We ran B2GP-PLYP-D3(BJ)//ωB97X-D3(BJ) on gaseous CuCp(SMe2) (name: (cyclopentadienyl)(dimethyl sulfide)copper) (remark: not checked against measurements; the double hybrid and the other functionals disagree) and found that its ionisation energy (vertical) is 7.78 eV and its VDE (fragmented anion, loosely held together) is 3.96 eV.
When gaseous HfClBr (name: bromochlorohafnium) is calculated with CCSD(T)//ωB97X-D3(BJ) (remark: not checked against measurements), the ionisation energy (vertical) is 8.08 eV, the adiabatic ionization potential is 7.56 eV, the vertical electron affinity is 1.31 eV, the electron affinity E(optimized neutral) − E(optimized anion) is 1.40 eV and the negative-ion vertical detachment energy is 1.51 eV.
We ran ωB97M-V//ωB97X-D3(BJ) on gaseous RuCl(CO) (name: carbonylchlororuthenium) (remark: not checked against measurements; a ground state's spin is unsure) and found that its ionisation energy (vertical) is 9.38 eV, its adiabatic ionization potential is 8.45 eV, its vertical electron affinity is 2.25 eV and its electron affinity E(optimized neutral) − E(optimized anion) is 2.43 eV.
We ran r²SCAN-D4//ωB97X-D3(BJ) on gaseous C2H5F (name: fluoroethane) (remark: this method's mean absolute error is over its lab check's limit) and found that its ionisation energy (vertical) is 11.78 eV.
We ran r²SCAN-D4//ωB97X-D3(BJ) on gaseous Ti(GeH3)Cl3 (name: trichloro(germyl)titanium) (remark: not checked against measurements) and found that its ionisation energy (vertical) is 9.35 eV, its ionization energy (adiabatic, cation rearranged) is 8.32 eV, its vertical electron affinity is 1.89 eV, its electron affinity E(optimized neutral) − E(optimized anion) is 2.49 eV and its negative-ion vertical detachment energy is 2.76 eV.
We ran PBE0-D3(BJ)//ωB97X-D3(BJ) on gaseous CrF4 (name: chromium tetrafluoride) (remark: not checked against measurements) and found that its ionisation energy (vertical) is 12.42 eV, its adiabatic ionization potential is 12.03 eV, its vertical electron affinity is 2.00 eV, its electron affinity E(optimized neutral) − E(optimized anion) is 3.23 eV and its negative-ion vertical detachment energy is 4.42 eV.
When gaseous BiBr (name: bismuth monobromide) is calculated with B2GP-PLYP-D3(BJ)//ωB97X-D3(BJ) (remark: not checked against measurements), the ionisation energy (vertical) is 7.99 eV, the adiabatic ionization potential is 7.99 eV, the vertical electron affinity is 1.46 eV, the electron affinity E(optimized neutral) − E(optimized anion) is 1.68 eV and the negative-ion vertical detachment energy is 1.67 eV.
We ran ωB97M-V//ωB97X-D3(BJ) on gaseous SiClBr2I (name: dibromochloroiodosilane) and found that its ionisation energy (vertical) is 9.97 eV and its adiabatic ionization potential is 9.71 eV.
When gaseous FeCl(CO)4 (name: tetracarbonylchloroiron) is calculated with ωB97M-V//ωB97X-D3(BJ) (remark: not checked against measurements), the ionisation energy (vertical) is 8.19 eV.
We ran PBE0-D3(BJ)//ωB97X-D3(BJ) on gaseous Nb(NtBu) (name: (tert-butylimido)niobium) (remark: not checked against measurements) and found that its ionisation energy (vertical) is 6.48 eV, its adiabatic ionization potential is 6.48 eV, its vertical electron affinity is 0.66 eV, its electron affinity E(optimized neutral) − E(optimized anion) is 0.71 eV and its negative-ion vertical detachment energy is 0.71 eV.
When gaseous Ni(CO)2(NCMe) (name: (acetonitrile)dicarbonylnickel) is calculated with ωB97M-V//ωB97X-D3(BJ) (remark: not checked against measurements; the double hybrid and the other functionals disagree), the ionisation energy (vertical) is 6.72 eV and the adiabatic ionization potential is 6.17 eV.
We ran r²SCAN-D4//ωB97X-D3(BJ) on gaseous Rh(MeCp)(CO) (name: carbonyl(methylcyclopentadienyl)rhodium) (remark: not checked against measurements; a ground state's spin is unsure) and found that its ionisation energy (vertical) is 6.73 eV, its adiabatic ionization potential is 6.64 eV, its vertical electron affinity is 1.18 eV and its electron affinity E(optimized neutral) − E(optimized anion) is 1.55 eV.